{"compound": "Ru(0001) (clean surface)", "system": "reaction [C2H3O2]* + Hf(NO3)4 → NO3* + [C2H3O2]Hf(NO3)3* at a full inhibitor layer of acetic acid (bound by AcOH → C2H3O2* + ½ H2; 7.6 per nm²), supercell area of 1.57 nm²", "method": "rev-vdW-DF2//r2SCAN+rVV10", "remark": "not checked against measurements; a product has no bond to the surface, and might desorb", "energy change of reaction from isolated reactants to adsorbed products [eV]": -1.11}
{"compound": "the reaction CHCHCHCO* + O* → CCHCHCO* + OH* on Rh(111)", "method": "r2SCAN+rVV10//rev-vdW-DF2", "remark": "not checked against measurements; the slab's lower magnetic state isn't used", "reaction energy with each species adsorbed separately [eV]": -0.07}
{"compound": "amorphous SiO2 with 4.1 OH per nm²", "system": "reaction O-H* + Hf(NMe2)4 → O-Hf(NMe2)3* + HNMe2 (Hf(NMe2)4 = tetrakis(dimethylamido)hafnium) at a full inhibitor layer of 1,3-dimethylimidazol-2-ylidene (bound by IMe + H* → C5H9N2*; 0.7 per nm²), 1.45 nm² cell", "method": "rev-vdW-DF2//r2SCAN+rVV10", "remark": "not checked against measurements; one patch of a glass that a learned potential made; the slab has a lower form", "energy change of reaction from isolated reactants to adsorbed products [eV]": -1.91, "overall reaction energy, separated reactants to separated products [eV]": -1.82}
{"compound": "*CHNH₂ → *CHNH + *H over Mo(111)", "method": "rev-vdW-DF2", "remark": "not checked against measurements", "reaction energy with each species adsorbed separately [eV]": -0.66}
{"compound": "*N(CH₃)₃ → *CH₃N(CH₂)CH₃ + *H over Co(0001)", "method": "RPBE//rev-vdW-DF2", "remark": "not checked against measurements", "reaction energy with each species adsorbed separately [eV]": 0.21}
{"compound": "Si₄₀O₄₀N₁₈C₁₀H₁₄ model of amorphous SiOCN with 11 at.% hydrogen", "system": "reaction Si-C + H2O → Si-OH + H-C of one molecule with one Si-C bond, averaged over 3 representative bonds", "method": "r2SCAN+rVV10", "remark": "this method missed its lab check on reaction energies; the glass is a bond-switching model", "energy of reaction from the separated gas molecule and glass, negative when energetically favored [eV]": -0.16}
{"compound": "hydrogen transfer from adsorbed Ta(NH₃)Br to the N-terminated ε-TaN(101̄1) surface to form adsorbed Ta(NH₂)Br", "method": "rev-vdW-DF2", "remark": "this method puts whole depositions too far uphill", "reaction energy with each species adsorbed separately [eV]": -1.55}
{"compound": "ligand dissociation AlH₂(acac)* → acac* + AlH₂* on the (111) facet of Ir", "system": "acac: acetylacetonate", "method": "r2SCAN+rVV10//rev-vdW-DF2", "remark": "this method puts whole depositions too far uphill; a bond is so stretched that an adsorbate may be little more than its pieces", "reaction energy with each species adsorbed separately [eV]": 1.47}